Simulation summary

| crystal | system | method | remark | ε(-1/-2) − E_VBM, a-Si3N4 [eV] |
|---|---|---|---|---|
| a regular Si atom (as a self-trapping site) near the interface of SiO2 on Si3N4 | 5.4 Å into the amorphous Si3N4 from interface 1, at a site bonded to 4 N | TASK | one site in one model; the glass itself may hold the carrier; the carrier is trapped on other atoms nearby; not converged with the cell's size; the same calculation in HSE06 missed its lab check | 3.71 |